DFT results

Within DFT (PBEsol), a neutral vacant scandium site (Va(Sc)) in Sc₄MoAl₃ (I4/mmm) (32-atom cell, from the pure elements) is found to have a formation energy of 2.94 eV.
Within HSE06 hybrid DFT, the (001) facet of La₃Co (Pnma) (6.5 Å film) is found to have a density of states within about 0.2 eV of the Fermi level of 0.865 states/eV per atom.
The (110) facet of K₂SCl₆ (C2/m) (11.1 Å film) was studied in HSE06 hybrid DFT, where its calculated band gap equals 3.12 eV.
A neutral vacant zinc site (Va(Zn)) (next to 8 Ni and 4 Zn) in Ni₆AuZn₅ (P2/m) (24-atom cell, from the pure elements) was studied in r2SCAN meta-GGA, where its formation energy equals 2.28 eV.